Q: What does WC give for neutral interstitial O (O_i) in theta-alumina (in the oxygen-rich limit, using a cell of 30 atoms) (remark: doubtful: it includes the strain energy of another functional's geometry)?
A: The formation energy is 2.3 eV.

Q: What does PBEsol give for a (010) film of TaMo (about 9 Å thick ({110} on the underlying cubic axes), with W for the outermost Ta)?
A: The density of states within about 0.2 eV of the Fermi level is 0.763 states/eV per atom.

Q: What does PET-OMat-S (machine-learned potential) give for ε-Au3In (100) (film thickness 9.4 Å)?
A: The surface energy is 0.6 J/m².

Task: estimate the LDA result for neutral vanadium on the Ti site in TiVO4 [Cmmm, #65] (cell size N_atoms = 24).
Answer: density of states within about 0.4 eV of the Fermi level 0.487 states/eV per atom, spin polarisation near the Fermi level 64.94 %, net spin moment of the cell 4.907 μB and largest spin moment on one atom 0.736 μB

Task: estimate the HSEsol result for a sheet of HfSSe [P21/m, #11] (2-layer).
Answer: calculated band gap 1.3 eV

Task: estimate the MACE-MPA-0 (machine-learned potential) result for Na2BiSbO4 [C2, #5].
Answer: shear modulus (Hill average) 22.38 GPa, Young's modulus (Hill average) 55.96 GPa, highest zone-centre vibration of the computed cell 548.0 cm⁻¹, energy of mixing from NaBiO2 and NaSbO2 in the C2/c structure -0.493 meV/atom, Poisson's ratio (Hill average) 0.250 and longitudinal speed of sound in a polycrystal 3.438 km/s

Q: What does r²SCAN give for a neutral Rh vacancy in RhPt [R-3m] (32-atom cell, Rh-rich)?
A: The formation energy is 1.2 eV.

Q: What does PBEsol give for the (010) surface of Ge2Sb2Te5 [Cm] (9.0 Å film)?
A: The surface energy is 0.3 J/m².

Q: What does PBE give for Al replacing Ge (Al_Ge) (site 1 of 2) in GeSi2N4 [Pm, #6] (1 out of 4) (remark: doubtful: the moment doesn't fit the electron count, so bands are partly filled on this k-mesh)?
A: The net spin moment of the cell is 0.701 μB and the largest spin moment on one atom is 0.170 μB.

Task: estimate the PBEsol result for lanthanum tantalate (110) [C2/m, #12] (film thickness 7.7 Å).
Answer: surface energy 0.5 J/m²

Q: What does PBE give for AsSbSTe2 (010) [C2/m, #12] (film thickness 6.1 Å)?
A: The mean distance to the nearest neighbour is 2.563 Å, the distance between the film's outermost nuclei is 4.330 Å and the shortest distance between two atoms is 2.135 Å.

Q: What does PET-OMat-S (machine-learned potential) give for SiSn (010) [Imm2, #44] (slab thickness 7.4 Å, H-passivated)?
A: The surface energy relative to the bulk and H2 molecules is 0.159 J/m².

Q: What does PBE give for Ga substituting for Si in zinc-blende SiGe [F-43m] (1 in 16) (remark: doubtful)?
A: The substitution energy is 0.1 eV.

Q: What does PET-OMat-S (machine-learned potential) give for a neutral vacancy on the Y sublattice (V_Y) (site 1 of 2) in Y2Sc3InN6 [Cm, #8] (vs. pure elements, 24 atoms/cell)?
A: The formation energy is 8.3 eV.

Task: estimate the LDA result for cupric oxide (101) [P42/mmc, #131] (film thickness 5.0 Å).
Answer: surface energy 0.8 J/m²

Q: What does PBEsol give for the (001) surface of MgZr2O5 [Cmcm] (10.4 Å film)?
A: The surface energy is 1.6 J/m².